Calculated properties

| Compound | Space group | Case | Functional | Remark | Result |
|---|---|---|---|---|---|
| strontium calcium chromium oxide SrCaCr2O8 | I-4m2, #119 | - | GGA-PBEsol | doubtful | mh* (harmonic average over directions) 4.931 m_e |
| Rh2Co8Ni | C2/m | - | r²SCAN | - | density of states within about 0.4 eV of the Fermi energy 0.878 states/eV per atom; spin polarisation near the Fermi level -66.83 %; maximum site-projected spin moment 2.057 μ_B |
| CsNaMgPb intermetallic | Ama2, #40 | -1.5% uniaxial strain along [001] | GGA-PBEsol | - | E_strain 0.709 meV/atom; stress along the uniaxial loading direction (positive for tension) -0.352 GPa |
| Sc2O2Se | P-3m1, #164 | - | GGA-PBEsol | - | formation energy -3.0 eV atom⁻¹ |